Task: estimate the rev-vdW-DF2 result for alpha-tantalum hemicarbide.
Answer: mean density of states in a window of roughly ±0.4 eV centred on EF 0.277 states/eV per atom, Hill shear modulus 146.9 GPa, E_Hill 371.9 GPa, C11 481.5 GPa, C12 164.4 GPa and C13 145.3 GPa

Task: estimate the PET-OMat-S (machine-learned potential) result for ordered Sc₀.₅In₀.₅N (space group P4̄2₁m, #113) ((2+2) SL).
Answer: V/N 16.0 Å^3/atom

Task: estimate the PET-OMat-S (machine-learned potential) result for chalcopyrite ZnSiSb₂.
Answer: C44 39.91 GPa, max. Γ phonon freq. (computed cell) 328.5 cm-1, polycrystalline Poisson's ratio ν (Hill average) 0.241, polycrystalline longitudinal elastic wave velocity vl 4.291 km/s, transverse acoustic velocity vT in polycrystalline form 2.505 km/s and θD from elastic constants 271.3 K

Task: estimate the LDA result for In₂BiYO₆ (space group P3̄m1, #164) ((1+1) SL) (remark: doubtful: it includes the strain energy of another functional's geometry).
Answer: enthalpy of formation -2.29 eV/atom

Q: What does LAK give for YPd2SiP (space group I4mm)?
A: The mean density of states in a window of roughly ±0.4 eV centred on EF is 0.352 states/eV per atom.

Q: What does PET-OMAD-S+D3(BJ) (machine-learned potential) give for BiInTeSe (space group R3m, #160) ((1+1) SL)?
A: The enthalpy of formation is -0.30 eV/atom.

Task: estimate the mTASK result for CoTi (space group Pm3̄m, #221).
Answer: net magnetic moment μ 0.42 Bohr magnetons per atom

Task: estimate the r²SCAN result for PbSnCo₂Mn₂Zr₂ (space group Pmn2₁, #31) ((2+2) SL) (remark: doubtful: the cells may be in different spin or electronic states, so their differences needn't come from the stated change).
Answer: volumetric mass density 9.045 g/cm3, nearest-neighbor distance averaged over all atoms 2.742 angstrom and average distance from Sn to its 8 nearest neighbors 2.766 angstrom

Q: What does PBEsol+D3(BJ)-ATM give for GaCuSrN (space group P4/nmm, #129)?
A: The enthalpy of formation is -0.50 eV/atom.

Task: estimate the MGGAC result for PdNiCo₄Zr₄ (space group Pmmm, #47) ((1+1) SL).
Answer: mean density of states in a window of roughly ±0.4 eV centred on EF 0.943 states/eV per atom

Q: What does r²SCAN give for RuMnAs₂P₂ (space group P2, #3) ((2+2) SL)?
A: The enthalpy of formation is -0.40 eV/atom.

Q: What does HSE06 give for Ag₂YAl (space group Fm3̄m, #225)?
A: The calculated band gap is 0.00 eV.

Q: What does GGA-PBEsol give for CuRuPdHf (space group P4/mmm, #123) ((1+1) SL)?
A: The calculated band gap is 0.00 eV.

Task: estimate the BLYP result for Pt₃Pd₃Nb₂ (space group Pmmn, #59) ((2+2) SL).
Answer: mean density of states in a window of roughly ±0.4 eV centred on EF 0.548 states/eV per atom

Task: estimate the GGA-PBEsol result for Fe₂CoMn (space group P4/mmm, #123) ((4+4) SL).
Answer: V/N 10.8 Å^3/atom

Q: What does LDA give for Hf2AgN (space group P63/mmc)?
A: The mean density of states in a window of roughly ±0.4 eV centred on EF is 0.517 states/eV per atom.

Task: estimate the r²SCAN result for ordered Cs₀.₅Rb₀.₅ZnSb (space group P3̄m1, #164).
Answer: harmonic average of the effective mass of holes over crystal directions 0.116 m_e

Q: What does GGA-PBEsol give for MoCrMg₂N₄ (space group P6̄m2, #187) ((1+1) SL)?
A: The mean density of states in a window of roughly ±0.4 eV centred on EF is 0.091 states/eV per atom.

Task: estimate the HSE03 result for ZnMn₄Hf (space group F4̄3m, #216).
Answer: calculated band gap 0.00 eV

Q: What does rVV10 give for a sheet of Ca2In2S5 (two layers, parallel, S over S)?
A: The binding energy per unit area between the two layers is 0.183 J m⁻².

Task: estimate the PET-OMat-S+D3(BJ) (machine-learned potential) result for a freestanding sheet of SiS₂ (silicon disulfide) (parallel-stacked bilayer with S directly above non-interfacial S).
Answer: binding energy per unit area between the two layers 0.312 J m⁻²

Task: estimate the AFQMC result for cubic CaSiO3 perovskite (space group Pm-3m).
Answer: atomization energy per atom 6.089 eV/atom

Task: estimate the LDA result for galena (lead sulfide) (space group Fm3̄m, #225).
Answer: compression modulus 65 GPa
When it is measured, the bulk modulus is 52.8 GPa.

Task: estimate the PET-OMat-S (machine-learned potential) result for AgInSeS (space group P3m1) (3 + 3 superlattice).
Answer: V/N 21.6 Å^3/atom